Calculated properties

Q: What does r²SCAN give for the Mössbauer hyperfine parameters of 119Sn in PdSn4 (space group Ccce)?
A: The Sn Mössbauer isomer shift with respect to CaSnO3 or SnO2 is 2.49 mm/s, the QS(Sn) is 0.35 mm/s, the zz component of the Sn electric-field-gradient tensor in its principal axis system is -4.09 ×10²¹ V/m² and the ηQ(Sn) is 0.39.

Q: What does r²SCAN give for the Mössbauer hyperfine parameters of 119Sn in Ni4Sn4Sr3 (space group I-43m)?
A: The Sn Mössbauer isomer shift with respect to CaSnO3 or SnO2 is 1.88 mm/s, the QS(Sn) is 1.21 mm/s, the zz component of the Sn electric-field-gradient tensor in its principal axis system is -14.6 ×10²¹ V/m² and the ηQ(Sn) is 0.00.

Q: What does r²SCAN give for the 119Sn Mössbauer spectrum of CaPd4AlSn2 (space group R-3m)?
A: The Sn Mössbauer isomer shift with respect to CaSnO3 or SnO2 is 1.66 mm/s, the QS(Sn) is -0.72 mm/s, the zz component of the Sn electric-field-gradient tensor in its principal axis system is 8.66 ×10²¹ V/m² and the ηQ(Sn) is 0.00.

Q: What does r²SCAN give for the Mössbauer hyperfine parameters of 119Sn in CuS3ScSn (space group P21/m)?
A: The Sn Mössbauer isomer shift with respect to CaSnO3 or SnO2 is 4.04 mm/s, the QS(Sn) is -0.26 mm/s, the zz component of the Sn electric-field-gradient tensor in its principal axis system is 3.18 ×10²¹ V/m² and the ηQ(Sn) is 0.08.

Q: What does r²SCAN give for the 119Sn Mössbauer spectrum of CuCrSnSe4 (space group Imma)?
A: The Sn Mössbauer isomer shift with respect to CaSnO3 or SnO2 is 1.62 mm/s, the QS(Sn) is 0.16 mm/s, the zz component of the Sn electric-field-gradient tensor in its principal axis system is -1.94 ×10²¹ V/m² and the ηQ(Sn) is 0.13.

Q: What does r²SCAN give for the 119Sn Mössbauer spectrum of Ca2AuSn (space group P4/mmm)?
A: The Sn Mössbauer isomer shift with respect to CaSnO3 or SnO2 is 2.13 mm/s, the QS(Sn) is -1.35 mm/s, the zz component of the Sn electric-field-gradient tensor in its principal axis system is 16.3 ×10²¹ V/m² and the ηQ(Sn) is 0.00.

Q: What does r2SCAN+rVV10 give for the Mössbauer hyperfine parameters of 119Sn in Ba2S5Sn (space group P21/c)?
A: The Sn Mössbauer isomer shift with respect to CaSnO3 or SnO2 is 1.35 mm/s, the QS(Sn) is -0.94 mm/s, the zz component of the Sn electric-field-gradient tensor in its principal axis system is 11.2 ×10²¹ V/m² and the ηQ(Sn) is 0.18.

Q: What does r2SCAN+rVV10 give for the Mössbauer hyperfine parameters of 119Sn in F4N2Sn (space group P-1)?
A: The Sn Mössbauer isomer shift with respect to CaSnO3 or SnO2 is -0.06 mm/s, the QS(Sn) is 2.29 mm/s, the zz component of the Sn electric-field-gradient tensor in its principal axis system is -25.2 ×10²¹ V/m² and the ηQ(Sn) is 0.77.

Task: estimate the r²SCAN result for the Mössbauer hyperfine parameters of 119Sn in BiRh2Sn (space group Pmc21).
Answer: Sn Mössbauer isomer shift with respect to CaSnO3 or SnO2 1.79 mm/s, QS(Sn) -1.02 mm/s, zz component of the Sn electric-field-gradient tensor in its principal axis system 11.6 ×10²¹ V/m² and ηQ(Sn) 0.57

Task: estimate the r²SCAN result for the 119Sn Mössbauer spectrum of HfCoSn (space group P-62m).
Answer: Sn Mössbauer isomer shift with respect to CaSnO3 or SnO2 1.47 mm/s, QS(Sn) 0.37 mm/s, zz component of the Sn electric-field-gradient tensor in its principal axis system -4.35 ×10²¹ V/m² and ηQ(Sn) 0.49

Task: estimate the r²SCAN result for the Mössbauer hyperfine parameters of 119Sn in Ni4SnY (space group F-43m).
Answer: Sn Mössbauer isomer shift with respect to CaSnO3 or SnO2 1.69 mm/s and QS(Sn) 0.00 mm/s

Task: estimate the r²SCAN result for the Mössbauer hyperfine parameters of 119Sn in Al4Au3Ba2Sn (space group P-4m2).
Answer: Sn Mössbauer isomer shift with respect to CaSnO3 or SnO2 2.07 mm/s, QS(Sn) 1.53 mm/s, zz component of the Sn electric-field-gradient tensor in its principal axis system -18.4 ×10²¹ V/m² and ηQ(Sn) 0.00